BiCu2Pd9 (P4/mmm), neutral antisite Bi on the Cu sublattice (Bi_{Cu}), 24-atom host supercell
functional: r2SCAN+D3(BJ)
D(E) averaged from about 0.4 eV below to about 0.4 eV above E_F: 0.712 states/eV per atom

AcBr2I (Cmcm)
functional: DFT (PBEsol)
remark: without LO-TO splitting
ω_max(Γ): 145 cm⁻¹

hexagonal H3LaO3(0001) slab, d_slab = 5.7 Å
functional: r2SCAN+D3(BJ)+SOC
calculated smallest direct gap: 4.734 eV

Rb3OI (Pm-3m)
functional: DD-RSH-CAM
calculated largest spacing between adjacent energy levels near the Fermi level: 3.405 eV
calculated occupied-unoccupied gap: 3.405 eV

Cu2GeS2Se(010) slab (Imm2), d_slab = 22.4 Å
functional: DFT (PBEsol)
surface energy per unit area: 0.43 J/m²

Co2P (P-62m)
functional: HSE12s
D(E) averaged from about 0.4 eV below to about 0.4 eV above E_F: 0.156 states/eV per atom
electron spin polarization in an energy window around E_F: 46.89 %
largest local spin magnetic moment μ_spin: 2.163 μB

β-Al2O5Ti, Ru substituting for Al (Ru_{Al}), substitution level 1/12
functional: HSE06 hybrid DFT
substitution energy E_sub: 6.32 eV

Ag9Cu (Pmmm)
functional: PET-OMat-S (machine-learned potential)
remark: without LO-TO splitting
ω_max(Γ): 159 cm⁻¹

LaPPd (P6_3/mmc), Ca substituting for La (Ca_{La}), substitution level 1/8
functional: r2SCAN meta-GGA
remark: doubtful: the k-mesh, or the interpolation on it, may be too coarse
c lattice constant: 8.015 Å

CaLa2Pd, (100)-oriented slab, thickness ≈ 11 Å, indices referred to the ordered cell, Mg substituted for the outermost Ca
functional: r2SCAN meta-GGA
D(E) averaged from about 0.2 eV below to about 0.2 eV above E_F: 1.010 states/eV per atom

Ge6HfNi6(10-11) slab (P6/mmm), d_slab = 11.4 Å
functional: DFT (PBEsol)
WF: 4.80 eV

ZnAlNO (Pca21)
functional: LDA+U
average electron effective mass: 0.29 m_0

Pd3Ag2Sn (Cmmm), (010) surface, 6.1 Å film
functional: DFT (PBEsol)
D(E) averaged from about 0.2 eV below to about 0.2 eV above E_F: 0.274 states/eV per atom

Cu3Au-type Ni3Pt(311) slab, d_slab = 4.3 Å
functional: HSE06 hybrid DFT
calculated energy gap: 0.00 eV

In4LaPd(110) slab (Cmcm), d_slab = 4.4 Å
functional: HISS
D(E) averaged from about 0.2 eV below to about 0.2 eV above E_F: 0.548 states/eV per atom

La5In3 (I4/mcm)
functional: DFT (PBEsol)
calculated energy gap: 0.00 eV

ordered MgS0.2Te0.8 (I-4m2)
functional: optB86b-vdW
hole effective mass m_h* harmonically averaged over directions: 0.475 m_0

Au2Sb (P6_3/mmc)
functional: r2SCAN+SOC
atomic volume: 21.7 Å³/atom

γ-AlTi, Ru substituting for Ti (Ru_{Ti}), substitution level 1/16
functional: HSE06 hybrid DFT
substitution energy E_sub: -0.10 eV

Se2Y3(10-11) slab (R-3c), d_slab = 14.2 Å
functional: PBEsol+SOC
D(E) averaged from about 0.2 eV below to about 0.2 eV above E_F: 0.785 states/eV per atom

Ga2Rh3V(110) slab (P4/mmm), d_slab = 4.0 Å
functional: DFT (PBEsol)
calculated energy gap: 0.00 eV

Al5Ta4 (I4/mmm)
functional: SevenNet-l3i5 (machine-learned potential)
remark: without LO-TO splitting
ω_max(Γ): 356 cm⁻¹

Ca4N2BrI (R-3m)
functional: r2SCAN+rVV10+SOC
hole effective mass m_h* harmonically averaged over directions: 0.540 m_0

ScAu (Pm-3m), (110) surface, 9.5 Å film
functional: PET-MAD-S 1.6 (machine-learned potential)
surface energy per unit area: 1.25 J/m²

CdHg2SeO6 (P-1), (001) surface, 13.9 Å film
functional: HSEsol
calculated smallest direct gap: 2.814 eV

AgAs2AuBa2(11-20) slab (P-6m2), d_slab = 6.8 Å
functional: PET-OMat-S (machine-learned potential)
surface energy per unit area: 0.63 J/m²

CuSiSr2(11-20) slab (R3m), d_slab = 4.2 Å
functional: r2SCAN meta-GGA
WF: 2.69 eV

La2PPt2Sb(11-20) slab (P3m1), d_slab = 8.8 Å
functional: DFT (PBEsol)
ionization potential: 3.92 eV

CFLaN2, (110)-oriented slab, ~13 Å thick, indexed on the ordered crystal's axes
functional: HSE06 hybrid DFT
calculated smallest direct gap: 4.437 eV

In4NO7Sr2 (P1), widely separated impurity pair
functional: r2SCAN+rVV10
total magnetization of the cell: 2 μB
largest local spin magnetic moment μ_spin: 0.569 μB

As2Mo(010) slab (C2/m), d_slab = 9.8 Å
functional: PET-OMat-S (machine-learned potential)
surface energy per unit area: 1.27 J/m²

alpha-Bi8K2Se13, As substituting for Bi (As_{Bi}) (site 2 of 4), substitution level 1/16
functional: LC-ωPBE
calculated largest spacing between adjacent energy levels near the Fermi level: 5.543 eV
calculated occupied-unoccupied gap: 5.543 eV
experiment: undoped Bi8K2Se13 (phase not stated): band gap = 0.76 eV